When an O vacancy neighboring C at the O position in monoclinic zirconium(IV) oxide (P2$_1$/c) (0 charge state, on two oxygen sites, the first with 3 zirconium neighbors at 2.05–2.16 Å, the second with 4 at 2.15–2.27 Å) is calculated with r2SCAN meta-GGA, the Zr Bader charge (mean of 2 atoms, 1.9 Å from defect centre) is 2.45 e, the Bader charge of one Zr atom 2.7 Å from the defect center is 2.56 e, the Bader charge of one O atom 2.7 Å from the defect center is -1.35 e, the Bader charge of one O atom 2.8 Å from the defect center is -1.31 e, the O Bader charge (mean of 3 atoms, 2.9 Å from defect centre) is -1.34 e and the O Bader charge (mean of 2 atoms, 3.1 Å from defect centre) is -1.33 e.